amorphous InGaZnO4 of low density (5.53 g/cm³), In atom (bonded to 6 O at 2.04 to 2.59 Å), defect-free, quenched sample 4
functional: r2SCAN with semicore states
remark: such values missed their lab check, which had only other elements; a learned potential made the glass
quadrupole coupling C_Q of ¹¹⁵In: -419 MHz